crystal; case; theory; remark; ¹⁷O quadrupole coupling C_Q (eQV_zz/h) [MHz]
amorphous InGaZnO4; "O atom (bonded to 1 In, 1 Ga and 2 Zn; 3.90 Å from the defect) at interstitial H (charge -1; as a hydroxyl; nearest metals Ga at 2.6 Å, Zn at 2.6 Å, Zn at 2.8 Å, In at 2.9 Å and In at 3.1 Å)"; LAK on r²SCAN geometries; "such values missed their lab check; a learned potential made the glass; metals trap two of the electrons, and in HSE06 such forms are almost never as stable as charge +1"; 2.81